{"formula": "amorphous SiO2 with 1.4 free OH per nm²", "case": "etch step (*O)3Si(OH) + HCl(g) → (*O)2SiCl(OH) + *OH (HCl breaking the Si-O back bond), at the Si that starts bonded to O at 1.62, O at 1.64, O at 1.64 and O at 1.66 Å, whose 1.66 Å bond breaks, 1.45 nm² cell", "xc": "r2SCAN+rVV10", "remark": "one patch of a glass that a learned potential made; one site of one small amorphous model; other bonds change too; the surface is metastable, as it has a lower form", "zero-point correction to the activation barrier (from the adsorbed state) [eV]": 0.05, "zero-point correction to the transition-state energy (relative to the separated reactants) [eV]": 0.11, "zero-point correction to the reaction energy (from the separated reactants to the product) [eV]": 0.14}
{"formula": "otherwise saturated H/Si(110) surface", "case": "reaction SiF4(g) → SiF3* + F* (dissociative adsorption) at two bonded surface atoms (bare Si and bare Si), in-plane supercell area of 1.25 nm²", "xc": "r2SCAN+rVV10", "zero-point correction to the activation barrier (from the adsorbed state) [eV]": 0.00, "zero-point correction to the transition-state energy (relative to the separated reactants) [eV]": 0.01, "zero-point correction to the adsorption energy before reaction [eV]": 0.01, "zero-point correction to the reaction energy (from the separated reactants to the product) [eV]": 0.03}